First-principles data

When C-doped anatase TiO2 (1 C replacing Ti per 16 f.u.) (unstressed P1 phase) is calculated with r2SCAN+rVV10 (remark: not checked against measurements), the ECoN(C) is 3, the maximum C displacement from the ideal position is 1.14 angstrom and the maximum O displacement from the ideal position is 0.44 angstrom.

When O-deficient, C-doped tetragonal Hf0.5Zr0.5O2 (P42/nmc) with 3.12% C on anion sites and 3.12% compensating vacancies on O sites (zero pressure, one Hf16Zr16C2O60 SQS) is calculated with r2SCAN+rVV10, the ECN of C is 4.0 and the mean interatomic distance from C to its bonded neighbors is 2.162 angstrom.